α-Al<sub>2</sub>O<sub>3</sub>, La<sub>Al</sub> center, global-minimum configuration found for each charge state by HSEsol (remark: the supercell may bias an open shell's anisotropy; not checked against measurements) → dE_f/dε_∥ ((001) biaxial strain, tension positive, charge state +1, E<sub>F</sub> = E<sub>VBM</sub>) -480 meV/%, minimum ∂E<sub>form</sub>/∂ε over orientations, uniaxial tension along [100] with lateral relaxation, charge state +1, Fermi level at E<sub>v</sub> -199 meV/%, formation energy change per unit tensile strain under [100] uniaxial stress, highest value over orientations, q = +1, E<sub>F</sub> at the valence band maximum -148 meV/%